Calculated properties

[PBEsol on HSE06 geometries] 4H-SiC, vanadium-on-Si substitution paired with H in an interstitial position, 4H polytype, charge -2, spin 1, on the quasi-cubic site of Si, about Cs symmetry, nucleus: Si with 4 C at 1.82 to 1.90 Å, 3.11 Å from the atom with the most spin, mean of 2 alike (remark: the isotropic part lacks core polarization): ²⁹Si a_iso = -23.9 MHz, axial spin-dipolar term b of the ²⁹Si A-tensor (A∥ = a_iso + 2b) = -0.95 MHz
[DD-PBE0 on HSE06 geometries] diamond cubic Si (space group Fd-3m), Pt on Si's site next to Sn on Si's site, charge +1, spin 1/2, about Cs symmetry, nucleus: Si with 4 Si at 2.35 to 2.36 Å, 3.77 Å from the atom with the most spin (remark: the isotropic part lacks core polarization): ²⁹Si a_iso = -9.08 MHz, axial spin-dipolar term b of the ²⁹Si A-tensor (A∥ = a_iso + 2b) = -2.74 MHz